Relaxed structures from a DFT study of Ge on C's site next to interstitial C in C (Fd-3m)

They can include metastable forms, forms that only their symmetry keeps from distorting, and reference structures, such as a clean host or a free molecule. Many lattices were held, and may come from another functional. Learned potentials proposed many of the starting structures, and made any amorphous part.

A supercell with the defect (96 C and 1 Ge atoms, charge +1, net moment 1 μB), relaxed in r2SCAN:
97
Lattice="-7.1196 3.5598 3.5598 -7.1196 -5.3397 1.7799 0 1.7799 8.8994" pbc="T T T"
C -4.005 -2.216 1.333
C -2.21 -0.468 1.353
C -4.88 -3.092 2.209
C -3.112 -1.324 2.219
C -4.889 0.434 2.204
C -1.331 0.45 2.228
C -7.554 -4.005 3.124
C -5.783 -2.218 3.118
C -7.558 -0.452 3.104
C -4 -0.441 3.096
C -5.766 1.301 3.083
C -2.226 1.339 3.112
C -10.234 -3.113 3.996
C -6.708 -3.076 4.026
C -8.462 -1.327 3.985
C -4.908 -1.309 3.994
C -6.677 0.435 3.993
C -3.114 0.43 3.985
C -8.45 2.202 4.007
C -4.903 2.181 3.968
C -5.872 2.991 4.798
C -11.124 -2.226 4.886
C -7.599 -2.197 4.893
C -4.021 -2.159 4.88
C -9.331 -0.45 4.867
C -5.801 -0.441 4.889
C -2.213 -0.445 4.884
C -7.577 1.305 4.891
C -4.007 1.284 4.866
C -8.468 -3.111 5.793
C -13.806 -1.363 5.765
C -10.204 -1.324 5.75
C -6.719 -1.3 5.792
C -3.116 -1.314 5.781
C -8.467 0.445 5.774
C -4.909 0.423 5.778
C -1.317 0.406 5.789
C -3.075 2.081 5.757
C -6.704 2.186 5.772
C -10.979 -0.314 6.561
C -9.309 1.402 6.643
C -7.586 -4.006 6.702
C -9.358 -2.233 6.687
C -5.837 -2.139 6.708
C -7.596 -0.437 6.68
C -4.011 -0.448 6.679
C -2.183 1.243 6.665
C -5.816 1.283 6.673
C -7.551 3.135 6.673
C -3.922 2.732 6.777
C -10.188 0.573 7.493
C -6.692 -3.1 7.575
Ge -11.948 -1.335 7.641
C -8.482 -1.329 7.584
C -4.917 -1.306 7.588
C -6.698 0.43 7.571
C -3.113 0.405 7.576
C -4.937 2.08 7.614
C -8.43 2.256 7.553
C -6.702 4.034 7.602
C -9.287 -0.253 8.401
C -7.572 -2.235 8.475
C -5.798 -0.447 8.472
C -4.023 1.252 8.499
C -7.53 1.372 8.45
C -5.767 3.119 8.45
C -13.022 -0.291 8.6
C -8.389 -3.227 9.334
C -10.33 -0.713 9.266
C -8.409 0.519 9.345
C -6.647 2.231 9.345
C -10.156 -1.986 9.432
C -6.682 -1.344 9.354
C -4.905 0.413 9.367
C -12.111 0.598 9.397
C -3.125 2.144 9.393
C -5.779 -2.233 10.239
C -7.563 -0.444 10.225
C -5.773 1.324 10.229
C -9.33 1.374 10.241
C -7.536 3.098 10.229
C -3.988 3.118 10.219
C -9.215 -2.415 10.307
C -11.213 -0.234 10.27
C -12.001 -1.312 11.102
C -8.449 -1.35 11.119
C -6.674 0.442 11.122
C -8.441 2.23 11.127
C -6.646 3.977 11.113
C -10.244 0.518 11.157
C -12.898 -0.441 12.01
C -9.358 -0.445 11.996
C -11.13 1.37 12.04
C -9.336 3.101 12.021
C -7.531 4.841 11.999
C -12.014 0.448 12.906
C -10.238 2.233 12.915

A supercell with the defect (96 C and 1 Ge atoms, charge +1, net moment 1 μB), relaxed in HSE06:
97
Lattice="-7.1196 3.5598 3.5598 -7.1196 -5.3397 1.7799 0 1.7799 8.8994" pbc="T T T"
C -4.005 -2.216 1.333
C -2.21 -0.468 1.353
C -4.88 -3.092 2.209
C -3.111 -1.325 2.219
C -4.888 0.434 2.203
C -1.331 0.45 2.228
C -7.554 -4.005 3.124
C -5.783 -2.218 3.118
C -7.559 -0.452 3.104
C -3.999 -0.441 3.096
C -5.766 1.3 3.082
C -2.226 1.339 3.112
C -10.234 -3.113 3.996
C -6.709 -3.075 4.026
C -8.463 -1.326 3.983
C -4.907 -1.309 3.993
C -6.677 0.435 3.993
C -3.114 0.431 3.986
C -8.449 2.202 4.007
C -4.902 2.179 3.967
C -5.875 2.988 4.796
C -11.124 -2.227 4.886
C -7.6 -2.197 4.893
C -4.021 -2.161 4.88
C -9.331 -0.45 4.867
C -5.801 -0.442 4.889
C -2.213 -0.444 4.884
C -7.578 1.304 4.891
C -4.008 1.286 4.868
C -8.468 -3.11 5.793
C -13.807 -1.364 5.764
C -10.203 -1.324 5.75
C -6.719 -1.3 5.791
C -3.116 -1.313 5.781
C -8.468 0.444 5.775
C -4.909 0.423 5.778
C -1.319 0.407 5.789
C -3.077 2.087 5.76
C -6.706 2.184 5.772
C -10.976 -0.313 6.562
C -9.309 1.402 6.644
C -7.587 -4.005 6.702
C -9.359 -2.232 6.689
C -5.838 -2.139 6.708
C -7.597 -0.438 6.68
C -4.012 -0.448 6.679
C -2.185 1.246 6.667
C -5.818 1.281 6.673
C -7.552 3.135 6.672
C -3.932 2.735 6.785
C -10.187 0.573 7.496
C -6.691 -3.1 7.574
Ge -11.953 -1.334 7.637
C -8.481 -1.327 7.586
C -4.916 -1.306 7.587
C -6.699 0.43 7.571
C -3.114 0.407 7.576
C -4.942 2.079 7.616
C -8.43 2.256 7.554
C -6.703 4.033 7.602
C -9.28 -0.252 8.402
C -7.571 -2.235 8.475
C -5.797 -0.447 8.471
C -4.022 1.253 8.498
C -7.529 1.373 8.45
C -5.77 3.117 8.451
C -13.024 -0.29 8.6
C -8.388 -3.228 9.334
C -10.318 -0.714 9.268
C -8.405 0.523 9.346
C -6.647 2.232 9.345
C -10.157 -1.989 9.44
C -6.68 -1.344 9.354
C -4.905 0.414 9.367
C -12.111 0.599 9.394
C -3.122 2.145 9.392
C -5.779 -2.234 10.239
C -7.561 -0.443 10.225
C -5.773 1.325 10.229
C -9.33 1.374 10.24
C -7.537 3.099 10.23
C -3.988 3.118 10.218
C -9.207 -2.418 10.308
C -11.219 -0.237 10.263
C -8.446 -1.351 11.119
C -12.001 -1.313 11.1
C -6.673 0.442 11.121
C -8.441 2.231 11.127
C -6.646 3.976 11.113
C -10.243 0.515 11.152
C -12.898 -0.441 12.009
C -9.358 -0.446 11.994
C -11.131 1.368 12.037
C -9.337 3.101 12.021
C -7.53 4.839 11.998
C -12.014 0.447 12.905
C -10.238 2.232 12.914

A supercell with the defect (96 C and 1 Ge atoms, charge +1, net moment 1 μB), relaxed in PBEsol:
97
Lattice="-7.1196 3.5598 3.5598 -7.1196 -5.3397 1.7799 0 1.7799 8.8994" pbc="T T T"
C -4.005 -2.218 1.331
C -2.207 -0.472 1.357
C -4.882 -3.092 2.208
C -3.111 -1.326 2.219
C -4.885 0.435 2.201
C -1.329 0.45 2.23
C -7.551 -4.005 3.126
C -5.783 -2.217 3.117
C -7.558 -0.452 3.103
C -3.999 -0.44 3.095
C -5.764 1.299 3.082
C -2.226 1.34 3.112
C -10.234 -3.113 3.994
C -6.711 -3.074 4.025
C -8.464 -1.326 3.981
C -4.908 -1.307 3.991
C -6.676 0.436 3.992
C -3.114 0.432 3.987
C -8.447 2.201 4.008
C -4.9 2.181 3.969
C -5.871 2.986 4.8
C -11.123 -2.226 4.885
C -7.604 -2.195 4.893
C -4.023 -2.158 4.878
C -9.332 -0.449 4.864
C -5.802 -0.441 4.888
C -2.213 -0.443 4.885
C -7.577 1.304 4.89
C -4.008 1.289 4.87
C -10.203 -1.324 5.749
C -8.471 -3.108 5.795
C -13.801 -1.362 5.769
C -6.722 -1.298 5.79
C -3.117 -1.312 5.78
C -8.468 0.445 5.774
C -4.911 0.424 5.779
C -1.32 0.41 5.791
C -3.082 2.096 5.764
C -6.705 2.185 5.775
C -10.975 -0.31 6.558
C -9.307 1.404 6.644
C -7.589 -4.003 6.703
C -9.362 -2.228 6.693
C -5.842 -2.135 6.708
C -7.6 -0.438 6.681
C -4.012 -0.447 6.678
C -2.185 1.25 6.671
C -5.822 1.277 6.675
C -7.55 3.136 6.674
C -3.937 2.73 6.805
C -10.188 0.578 7.495
C -6.692 -3.099 7.574
Ge -11.945 -1.328 7.647
C -8.483 -1.326 7.589
C -4.917 -1.306 7.586
C -6.703 0.427 7.571
C -3.114 0.409 7.577
C -4.953 2.074 7.618
C -8.429 2.257 7.555
C -6.704 4.034 7.602
C -9.279 -0.251 8.402
C -7.572 -2.235 8.477
C -5.798 -0.447 8.472
C -4.021 1.253 8.5
C -7.53 1.373 8.451
C -5.772 3.116 8.45
C -13.031 -0.284 8.6
C -10.319 -0.725 9.247
C -8.382 -3.228 9.34
C -8.405 0.525 9.35
C -6.648 2.232 9.346
C -6.681 -1.344 9.354
C -4.905 0.413 9.367
C -12.117 0.606 9.389
C -3.112 2.145 9.396
C -10.16 -2.001 9.46
C -5.777 -2.234 10.239
C -7.561 -0.443 10.226
C -11.228 -0.243 10.238
C -5.773 1.326 10.23
C -9.33 1.374 10.238
C -7.537 3.099 10.23
C -3.984 3.118 10.215
C -9.195 -2.425 10.318
C -8.442 -1.353 11.121
C -11.999 -1.316 11.092
C -6.673 0.443 11.121
C -10.239 0.507 11.139
C -8.441 2.232 11.127
C -6.642 3.975 11.112
C -12.897 -0.442 12.005
C -9.357 -0.449 11.99
C -11.132 1.362 12.029
C -9.336 3.101 12.02
C -7.523 4.835 12
C -12.013 0.446 12.902
C -10.238 2.229 12.909

A supercell with the defect (96 C and 1 Ge atoms, charge +1, net moment 1 μB), relaxed in RPBE:
97
Lattice="-7.1196 3.5598 3.5598 -7.1196 -5.3397 1.7799 0 1.7799 8.8994" pbc="T T T"
C -4.005 -2.218 1.331
C -2.207 -0.471 1.357
C -4.882 -3.092 2.208
C -3.111 -1.326 2.219
C -4.886 0.435 2.201
C -1.329 0.45 2.23
C -7.551 -4.005 3.126
C -5.783 -2.217 3.117
C -7.559 -0.452 3.103
C -3.999 -0.44 3.095
C -5.764 1.299 3.082
C -2.226 1.34 3.112
C -10.234 -3.113 3.994
C -6.711 -3.074 4.025
C -8.464 -1.326 3.981
C -4.908 -1.308 3.991
C -6.676 0.436 3.992
C -3.113 0.432 3.986
C -8.447 2.201 4.008
C -4.9 2.181 3.969
C -5.872 2.987 4.799
C -11.123 -2.226 4.885
C -7.603 -2.195 4.893
C -4.022 -2.158 4.878
C -9.331 -0.449 4.865
C -5.802 -0.441 4.888
C -2.213 -0.443 4.885
C -7.577 1.304 4.89
C -4.008 1.288 4.87
C -10.203 -1.324 5.749
C -8.47 -3.109 5.795
C -13.802 -1.362 5.768
C -6.722 -1.299 5.79
C -3.117 -1.313 5.78
C -8.468 0.445 5.774
C -4.91 0.424 5.779
C -1.32 0.409 5.79
C -3.081 2.095 5.763
C -6.705 2.185 5.775
C -10.975 -0.31 6.558
C -9.307 1.403 6.644
C -7.588 -4.003 6.703
C -9.361 -2.228 6.693
C -5.841 -2.136 6.708
C -7.599 -0.438 6.68
C -4.012 -0.447 6.678
C -2.185 1.249 6.67
C -5.822 1.278 6.675
C -7.55 3.135 6.673
C -3.937 2.73 6.803
C -10.188 0.577 7.495
C -6.692 -3.099 7.574
Ge -11.946 -1.328 7.646
C -8.483 -1.326 7.588
C -4.917 -1.306 7.586
C -6.702 0.427 7.571
C -3.114 0.408 7.577
C -4.952 2.074 7.618
C -8.429 2.257 7.555
C -6.704 4.034 7.602
C -9.278 -0.251 8.402
C -7.572 -2.235 8.477
C -5.798 -0.447 8.472
C -4.021 1.253 8.5
C -7.53 1.373 8.451
C -5.772 3.116 8.45
C -13.031 -0.284 8.6
C -10.32 -0.724 9.247
C -8.382 -3.227 9.34
C -8.405 0.525 9.349
C -6.648 2.232 9.346
C -6.681 -1.344 9.355
C -4.905 0.413 9.367
C -12.116 0.605 9.39
C -3.114 2.145 9.397
C -10.16 -1.999 9.458
C -5.778 -2.234 10.239
C -7.561 -0.443 10.226
C -11.226 -0.243 10.242
C -5.773 1.326 10.23
C -9.33 1.374 10.238
C -7.537 3.099 10.23
C -3.984 3.118 10.215
C -9.197 -2.424 10.318
C -8.443 -1.352 11.121
C -11.999 -1.316 11.094
C -6.673 0.443 11.121
C -10.239 0.508 11.141
C -8.441 2.232 11.127
C -6.642 3.975 11.112
C -12.897 -0.442 12.006
C -9.357 -0.448 11.99
C -11.132 1.363 12.03
C -9.336 3.101 12.02
C -7.524 4.836 12
C -12.013 0.446 12.902
C -10.238 2.23 12.91
